Computed values

Calculations on wittichenite (Cu3BiS3) ((100) plane strained biaxially by -3.6%) with PET-OMAD-S+D3(BJ) (machine-learned potential) yield an energy relative to the unstrained cell of 13.20 meV/atom and a mean in-plane stress, positive in tension of -3.312 GPa. With PET-OMAD-S (machine-learned potential), we obtain for an isolated sheet of TlBr (biaxially strained in plane by +3.2%) an energy relative to the unstrained cell of 9.546 meV/atom and a mean in-plane stress, positive in tension of 0.852 N/m.